Pd4CuGaAs (P4/mmm), neutral He interstitial, 28-atom cell, from the pure elements; r2SCAN meta-GGA; formation energy E_f 1.4 eV
AlB₂P₂As (I4̄m2, #119); MVS (remark: doubtful); me* 0.34 m₀